Compound; Space group; System; Method; Remark; Result
La2Pd3AuSb4; C222; arsenic at the antimony position (As_Sb) (site 2 of 3), 1 in 12; SG4; -; substitutional energy -0.12 eV
Ru2Co2CuAl5; P4/mmm; (101) surface plane, 11.6 Å film; r2SCAN+rVV10; -; workfunction 4.02 eV
vanadium ditelluride; P-3m1; titanium at the vanadium position (Ti_V), 1 in 9; r²SCAN; doubtful: it includes the strain energy of another functional's geometry; substitutional energy -1.34 eV
CsCo2P2; I4/mmm; (100) surface, 7.3 Å film; LDA; doubtful: it includes the strain energy of another functional's geometry; surface energy per unit area 1.33 J/m2